Calculated properties

Calculations on GaAl₃B₂N₆ (#156) (2.5 GPa) with PBEsol yield a harmonic mean of the directional hole effective masses of 0.834 m₀.
With r²SCAN+rVV10, we obtain for intermetallic FeAu₅Ag₂ (#139) a magnetic moment per atom of 0.43 μB per atom.